* orthorhombic Ca1 O6 Pb1 Ti2 [Pmm2, no. 25]: r²SCAN (remark: doubtful) conduction-band effective mass 0.90 mₑ
* half-Heusler titanium cobalt antimonide, under an applied pressure of 2 GPa: LDA+U+SOC conduction-band effective mass 1.68 mₑ